DFT results

| compound | space group | system | theory | average outward displacement of the defect's nearest neighbors [angstrom] | displacement d_max of the most displaced host atom [angstrom] |
|---|---|---|---|---|---|
| niobium platinum silicide (NbPt2Si3) | #26 | neutral missing Si atom (v_{Si}) (next to 1 Nb, 5 Pt and 2 Si), supercell of 24 atoms | r²SCAN | 0.007 | 0.095 |